WMoS4 (P-6m2), +2.25% biaxial strain in the (0001) plane; PET-OMat-S+D3(BJ) (machine-learned potential); strain energy E$_{s}$ 14.42 meV per atom; mean in-plane normal stress in the tension-positive convention 5.693 GPa